{"compound": "ZnAlSbSe", "space_group": "R3m, no. 160", "method": "HSE06+D3", "calculated min. direct gap [eV]": 1.02, "calculated Eg (with SOC) [eV]": 0.80, "crystallographic density Dx [g/cm³]": 4.82, "formation energy ΔEcp relative to the most competing phases [meV/atom]": 30}
{"compound": "Cu2AlBS4", "space_group": "I-4, no. 82", "method": "hybrid DFT (HSE06)", "calculated min. direct gap [eV]": 3.02, "crystallographic density Dx [g/cm³]": 3.72, "formation energy ΔEcp relative to the most competing phases [meV/atom]": 12}
{"compound": "CuAu-ordered AgInSe2", "method": "hybrid DFT (HSE06)", "calculated min. direct gap [eV]": 0.73, "crystallographic density Dx [g/cm³]": 5.60, "formation energy ΔEcp relative to the most competing phases [meV/atom]": 12, "experiment": "AgInSe2 (I-42d): band gap = 1.2 eV; AgInSe2 (chalcopyrite, I-42d): density = 5.82 g/cm³ (298 K)"}
{"compound": "Hf3O3N2", "space_group": "Cmcm, no. 63", "method": "hybrid DFT (HSE06)", "calculated min. direct gap [eV]": 4.74, "calculated Eg (with SOC) [eV]": 4.58, "crystallographic density Dx [g/cm³]": 9.08, "formation energy ΔEcp relative to the most competing phases [meV/atom]": 24}
{"compound": "Bi2O2(SO3)", "space_group": "Aem2, no. 39", "method": "hybrid DFT (HSE06)", "calculated min. direct gap [eV]": 4.04}
{"compound": "BaNb6O16", "space_group": "Amm2, no. 38", "method": "r2SCANh", "calculated min. direct gap [eV]": 3.65, "calculated Eg (with SOC) [eV]": 2.92, "crystallographic density Dx [g/cm³]": 5.25, "formation energy ΔEcp relative to the most competing phases [meV/atom]": 23}
{"compound": "Dy2O3", "space_group": "P-3m1", "method": "PBE0", "remark": "4f levels left out", "calculated min. direct gap [eV]": 6.67, "experiment": "Dy2O3 (Ia-3): band gap = 4.9 eV"}
{"compound": "PrAsO4", "space_group": "I4_1/amd, no. 141", "method": "hybrid DFT (HSE06)", "remark": "4f levels left out", "calculated min. direct gap [eV]": 6.07, "calculated Eg (with SOC) [eV]": 6.06}
{"compound": "Mg2NF", "space_group": "I4_1/amd, no. 141", "method": "hybrid DFT (HSE06)", "calculated min. direct gap [eV]": 3.74}
{"compound": "BeGeAsP", "space_group": "Cc, no. 9", "method": "hybrid DFT (HSE06)", "calculated min. direct gap [eV]": 1.71}
{"compound": "Cd2Nb2O7", "space_group": "Fd-3m, no. 227", "method": "DFT (r2SCAN)", "calculated min. direct gap [eV]": 3.01}
{"compound": "half-Heusler NbRuSb", "space_group": "F-43m, no. 216", "method": "hybrid DFT (HSE06)", "calculated min. direct gap [eV]": 2.32}